Calculated properties

ZrGe<sub>2</sub> (zirconium digermanide) (Cmcm, orthorhombic), (021) surface plane, slab: large; r2SCAN meta-GGA; r²SCAN adsorption energy of Cl: -1.50 eV
CrSi2-type tantalum digermanide, (11-21) surface plane; r2SCAN meta-GGA; ΔE<sub>ads</sub> of undissociated N<sub>2</sub> at the r²SCAN level: -0.97 eV